Calculated properties

[transition-state theory on ωB97M-V//r²SCAN+rVV10] amorphous SiO2 with 4.1 OH per nm², reaction C11H19O2* + H2 → Hthd + H* at a full inhibitor layer of 2,2,6,6-tetramethyl-3,5-heptanedione (enol) (bound by Hthd + OH* → C11H19O2* + H2O; 1.4 per nm²), 1.45 nm² cell, gas at 10 Pa (remark: r2SCAN+rVV10 missed its lab check on layers' densities and losses; one patch of a glass that a learned potential made; the loss may only thin the layer; the reference surface relaxed to a lower form; the slab has a lower form): log10(r_net / s⁻¹) per site at 150 °C, competing reactions neglected = -22.9, log10(r_net / s⁻¹) per site at 250 °C, competing reactions neglected = -18.0, log10(r_net / s⁻¹) per site at 350 °C, competing reactions neglected = -14.8, log10(r_net / s⁻¹) per site at 450 °C, competing reactions neglected = -12.4